DFT results

With r2SCAN ΔSCF on r2SCAN+rVV10 geometries, we obtain for a surface Ta atom (bonded to 5 N, and to C of the adsorbate; 0.6 Å below the adsorbate-free surface's top heavy atom; one of 2 alike) beside intact adsorbed benzene on bare cubic TaN(100), distorted (coverage 0.65 per nm²) (remark: its lab check passed, but had no case like this; the thin slab distorts; the surface is metastable, as it has a lower form; the slab is probably too thin, so it may be 0.4 eV off; its calibration, in a metal, may not carry over) an EB(Ta 4f7/2) (EF = 0, calibrated to one experimental line) of 23.83 eV.